DFT results

formula & space group & system & theory & remark & result \\
\hline
ZnTe & F-43m & Hf on Zn's site & r²SCAN+rVV10 & this charge state isn't settled & Bader charge of the Hf atom in charge state 0 1.33 e \\
TiAl3 (102) surface & I4/mmm & axes: 3.8 × 3.8 × 8.6 Å & rev-vdW-DF2 & not checked against measurements & workfunction 4.16 eV \\
AlMe3 adsorbed on bare Ta(110) & - & coverage 0.81 per nm², intact & r²SCAN+rVV10 in VASP & this method missed its lab check; counts from the monomer, though the vapour can be largely dimers; at best metastable, as a reacted form is lower in r2SCAN+rVV10 & E_slab+ads − E_slab − E_ads,free -2.16 eV \\
Nb(CH3)3Cl2 + Si2H6 → Nb(SiH3)(CH3)3Cl + SiH3Cl (silylation, gas phase) & - & - & ωB97X-D3(BJ) & - & newly formed Nb–Si bond distance in product 1 2.56 angstrom; Mayer bond order (MBO) of the newly formed Nb–Si bond in the first product 0.96; q_Hirshfeld(Nb) in product 1 0.69 e; r(Si–Cl) for the bond formed in the second product 2.05 angstrom; Mayer bond order between the newly bonded Si and Cl atoms in the second product 1.13; Hirshfeld (stockholder) charge on the second product's Si atom 0.34 e \\
Re_2 cluster on monolayer WSe2 & - & lowest form found, unreacted with the surface & GGA-PBEsol & the same calculation in r2SCAN+rVV10 missed its lab check; rests on an intact structure that is metastable against reacting with the surface & average adatom–adatom binding energy per atom of the cluster, isolated-adatom reference (positive = attractive) 1.93 eV; energy to remove one atom from the cluster as an isolated adatom 3.86 eV; energy per metal atom referenced to the bulk phase of the metal 5.34 eV; binding energy per atom relative to free atoms (positive = bound) 3.44 eV \\
corundum (Al2O3) & - & P_O & G0W0 from r²SCAN + r²SCAN relaxation energies & the host's gap may be too narrow; not converged with the cell's size; not checked against measurements & charge-state transition level (+1/0) referenced to the VBM 4.37 eV; acceptor ionization energy (0/-1) 5.20 eV \\
lanthanum-doped wurtzite Al0.67Sc0.33N (16.7% of cation sites) & - & (0001) film at +1% biaxial strain, one quasi-random Al24Sc16La8N48 cell, uniform polarization reversal through the layered hexagonal structure & r²SCAN+rVV10 & - & transition-state volume per cation 24.82 Å3; c/a (TS) 1.395; calculated band gap (at the transition state) 1.46 eV \\
a-HfO2 on a-SiO2 & - & O atom (bonded to 3 Hf at 2.02 to 2.21 Å; 2.0 Å from the defect's centre; 3.5 Å into the amorphous HfO2 from the interface) at an O vacancy (charge 0; 2.7 Å into the amorphous HfO2 from the interface) in a stack & r²SCAN ΔSCF on HSE06 geometries & atoms' shifts narrowly missed their lab check; one small model of the interface & O 1s XPS peak shift toward higher binding energy from the average position inside the amorphous HfO2 before the defect is introduced 0.15 eV \\